{"formula": "Nb3Mo", "sg": "No. 225", "xc": "r²SCAN", "reflectivity at 450 nm [%]": 59, "reflectivity at 550 nm [%]": 58, "reflectivity at 633 nm [%]": 58, "reflectivity at 650 nm [%]": 59}
{"formula": "ThScZn2Ga2", "sg": "No. 164", "xc": "r²SCAN", "reflectivity at 450 nm [%]": 48, "reflectivity at 550 nm [%]": 53, "reflectivity at 633 nm [%]": 58, "reflectivity at 650 nm [%]": 58}
{"formula": "Y2Mg2Ge3", "sg": "C2/m", "xc": "r²SCAN", "reflectivity at 450 nm [%]": 43, "reflectivity at 550 nm [%]": 44, "reflectivity at 633 nm [%]": 48, "reflectivity at 650 nm [%]": 48}
{"formula": "TaVMoFe", "sg": "F-43m", "xc": "r²SCAN", "reflectivity at 450 nm [%]": 58, "reflectivity at 550 nm [%]": 57, "reflectivity at 633 nm [%]": 60, "reflectivity at 650 nm [%]": 61}
{"formula": "Ag3Zn4Ga2", "sg": "P3m1", "xc": "r²SCAN", "reflectivity at 450 nm [%]": 80, "reflectivity at 550 nm [%]": 79, "reflectivity at 633 nm [%]": 79, "reflectivity at 650 nm [%]": 80}
{"formula": "ZnSc3N2", "sg": "P63/mmc", "xc": "r²SCAN", "reflectivity at 450 nm [%]": 30, "reflectivity at 550 nm [%]": 25, "reflectivity at 633 nm [%]": 49, "reflectivity at 650 nm [%]": 53}
{"formula": "Y2Cu2Ga3", "sg": "C2/m", "xc": "r²SCAN", "reflectivity at 450 nm [%]": 48, "reflectivity at 550 nm [%]": 52, "reflectivity at 633 nm [%]": 55, "reflectivity at 650 nm [%]": 56}
{"formula": "CaLaIn", "sg": "No. 156", "xc": "r²SCAN", "reflectivity at 450 nm [%]": 47, "reflectivity at 550 nm [%]": 54, "reflectivity at 633 nm [%]": 56, "reflectivity at 650 nm [%]": 56}